Calculated properties

With r2SCAN, we obtain for Sr(NO2)2 (space group P1) a formation energy from the elements of -1.10 eV atom⁻¹. In experiments on Sr(NO2)2 (phase not stated), the formation enthalpy is -762.3 kJ/mol (298 K).

Calculations on InIr3S5 (space group Pmn21) with r2SCAN yield a formation energy from the elements of -0.42 eV atom⁻¹.

With r2SCAN, we obtain for K3SbS4 (potassium thioantimonate) (space group I-43m) a formation energy from the elements of -1.07 eV atom⁻¹.

Calculations on KMgFeH7 (space group Cmme) with PBE yield a formation energy from the elements of -0.19 eV atom⁻¹.

With r2SCAN, we obtain for spinel Cu2GeO4 (space group I41/amd) a formation energy from the elements of -1.18 eV atom⁻¹.

Calculations on Mn3CoGe4 (space group R3) with r2SCAN yield a formation energy from the elements of -0.04 eV atom⁻¹.

With r²SCAN+D4, we obtain for C2NS5Cl (space group P1) a formation energy from the elements of 0.20 eV atom⁻¹.

With HSEsol, we obtain for Li3LuO3 (space group P21/c) a formation energy from the elements of -2.59 eV atom⁻¹.

With r2SCAN, we obtain for LaRh2B2 (space group Fddd) a formation energy from the elements of -0.76 eV atom⁻¹.

Calculations on PtSbAs (space group P213) with r2SCAN yield a formation energy from the elements of -0.54 eV atom⁻¹.

With r²SCAN+rVV10, we obtain for RbLiMn2P2 (space group P4/nmm) a formation energy from the elements of -0.69 eV atom⁻¹.

With r2SCAN, we obtain for Mn2RuBe (space group F-43m) a formation energy from the elements of -0.15 eV atom⁻¹.